a-InGaZnO4 model prepared by cooling at 270 K/ps, O atom (bonded to 2 In, 1 Ga and 1 Zn at 1.85 to 2.36 Å), quenched sample no. 7, free of defects | LAK on r2SCAN geometries (remark: such values missed their lab check; a learned potential made the glass; the sign means little, as η is near 1) | ¹⁷O NMR quadrupolar coupling parameter C_Q 2.41 MHz